DFT results

Crystal & Case & Method & Remark & Electron affinity [eV] \\
\hline
SnZrF6 & sheet, +0.5% biaxial strain in its plane & PBEsol & - & 2.05 \\
gallium monoselenide & sheet & PBEsol & - & 3.91 \\
antimony sulfide bromide & sheet & LDA & - & 5.51 \\
Sn3S2Se4 & sheet & r2SCAN & doubtful & 5.13 \\
Sn2ZrSe6 & sheet & PBE & - & 5.50 \\
Sb4Se3Te3 & sheet, +1.5% in-plane biaxial strain & rSCAN & - & 5.06 \\
Mg2SnBr6 & sheet, +3% in-plane biaxial strain & PBE & - & 3.69 \\
CaCl2 & sheet, -1.5% uniaxial strain in its plane, at right angles to a shortest lattice vector & PBEsol & - & 2.48 \\
Bi2As2Se3TeS2 & sheet & PBE & - & 5.12 \\
GeSe & sheet & HSE06@PBE & - & 3.23 \\
Hf4Se4TeS3 & sheet & PBEsol & doubtful & 5.11 \\
molybdenum(VI) sulfide & sheet & PBE & doubtful: the cells may differ in a second way, such as a distortion that only some of them made, so their differences needn't come from the stated change & 5.40 \\